PBE+D3(BJ) predicts that monoclinic BiVS4 (#10) (-1.5% uniaxial strain along [010]) has a volume of 20 Å³ per atom.
DFT (PBEsol) gives trigonal Hf3Mo2WC3N3 (#157) (+2% biaxial strain in the (0001) plane) a density of states within about 0.4 eV of the Fermi level of 0.378 states/eV per atom, an energy relative to the unstrained cell of 18.12 meV/atom and a mean in-plane stress, positive in tension of 12.96 GPa.